Simulation summary

Calculations on H in an interstitial position complexed with a vanadium-for-Si substitution in 4H-SiC (4H polytype, charge +1, spin 1/2, on the quasi-cubic site of Si, about C1 symmetry, nucleus: Si with 4 C at 1.85 to 1.95 Å and 1 V at 2.62 Å, 2.62 Å from the atom with the most spin) with PBEsol on HSE06 geometries yield a spin-up minus spin-down electron count in the atom's Voronoi cell of 0.025 electrons.
Calculations on C on O's site next to Sn on Hf's site in monoclinic HfO2 [P21/c] (charge -1, spin 1/2, on the O site with 4 Hf at a mean 2.20 Å, about C1 symmetry, nucleus: Hf with 6 O at 2.06 to 2.27 Å and 1 C at 2.28 Å, 2.28 Å from the atom with the most spin) with r2SCAN on HSE06 geometries (remark: this charge is never the stable one) yield a spin-up minus spin-down electron count in the atom's Voronoi cell of -0.003 electrons.
With DD-PBE0 on HSE06 geometries, we obtain for the Pt–Bi complex (Pt(Si)–Bi(Si)) in Si (charge 0, spin 1/2, about Cs symmetry, nucleus: Si with 3 Si at 2.34 Å and 1 Bi at 2.63 Å, 4.43 Å from the atom with the most spin) (remark: the ground state is unsure) a spin-up minus spin-down electron count in the atom's Voronoi cell of 0.065 electrons.